Simulation summary

HSE06 gives the (1 0 0) Be1 Si1 Te4 Tl2 surface in I4̄2m, No. 121 (4.2 Å thick film) a surface energy of 0.19 J/m². PBEsol gives Al2 Bi1 Ga4 N8 Sc1 in Pm, No. 6 a volume of 12.4 Å³ per atom. HSE06+D3(BJ) gives Vac_Se⁰ (site 2 of 4) in ordered GaTe₀.₁₂₅Se₀.₅S₀.₃₇₅ in P3m1, No. 156 (pure-element reservoirs, 48-atom supercell) (remark: doubtful: it includes the strain energy of another functional's geometry) a defect formation energy of 3.39 eV. PET-OMat-S (machine-learned potential) gives Zn4SeTeS2 in Cm a bulk modulus of 56 GPa.